Calculated properties

Q: What does r2SCAN+rVV10 give for CsRbUSe₃ (C2/c)?
A: The mean Bader basin volume (Cs) is 42.8 Å³, the mean Bader basin volume (Rb) is 30.1 Å³, the mean Bader basin volume (U) is 24.5 Å³ and the mean Bader basin volume (Se) is 44.7 Å³.

Task: estimate the r2SCAN meta-GGA result for La₃NiCu₂ (Pnma).
Answer: mean Bader basin volume (La) 26.1 Å³, mean Bader basin volume (Ni) 19.0 Å³ and mean Bader basin volume (Cu) 24.9 Å³